α-aluminum oxide (space group R-3c), Ge substituting for Al complexed with an O monovacancy (GeAl–VO), total magnetic moment 0 μB for q = -1 and 1 μB for q = -2 / DFT (r2SCAN) (remark: a lower electronic state was found; one vibration describes it poorly; such values missed their lab check) / Huang Rhys factor (charge -1, from the geometry of charge -2) 51 / effective phonon energy (charge -1, along the -1/-2 configuration coordinate) 25 meV / Huang Rhys factor (charge -2, from the geometry of charge -1) 70 / effective phonon energy (charge -2, along the -1/-2 configuration coordinate) 26 meV
beta-gallium(III) oxide (space group C2/m), Ca substituting for Ga complexed with an O monovacancy (CaGa–VO), O site with 3 Ga neighbours at a mean 1.91 Å and Ga site with 6 O neighbours at a mean 2.00 Å, magnetic moment 0 μ_B at q = +1 and 1 μ_B at q = 0 / DD-r2SCAN (remark: one charge is never the lowest (negative U); one vibration describes it poorly; from an extrapolated curve; such values missed their lab check) / Huang Rhys factor (charge 0, from the geometry of charge +1) 92
silicon-I, As at a substitutional site complexed with a Cl interstitial (As_Si–Cl_i), overall spin moment 1 μB when the defect charge is +1, 0 μB when it is 0, metastable arrangement when it is 0 / DFT (r2SCAN) (remark: one charge is never the lowest (negative U); one vibration describes it poorly; such values missed their lab check) / Huang Rhys factor (charge +1, from the geometry of charge 0) 16 / effective phonon energy (charge +1, along the +1/0 configuration coordinate) 17 meV / Huang Rhys factor (charge 0, from the geometry of charge +1) 8.6 / effective phonon energy (charge 0, along the +1/0 configuration coordinate) 16 meV / emission width at 0 K (electron capture at charge +1) 0.02 eV / emission width at 0 K (hole capture at charge 0) 0.05 eV
wurtzite zinc(II) oxide, In substituting for Zn complexed with an O monovacancy (InZn–VO), overall spin moment 0 μB when the defect charge is +3, 1 μB when it is +2, metastable arrangement when it is +3 / DD-r2SCAN (remark: one charge is never the lowest (negative U); the pair isn't bound at some charges; one vibration describes it poorly; such values missed their lab check) / Huang Rhys factor (charge +3, from the geometry of charge +2) 91 / effective phonon energy (charge +3, along the +3/+2 configuration coordinate) 10 meV / Huang Rhys factor (charge +2, from the geometry of charge +3) 84 / effective phonon energy (charge +2, along the +3/+2 configuration coordinate) 16 meV / emission width at 0 K (electron capture at charge +3) 0.36 eV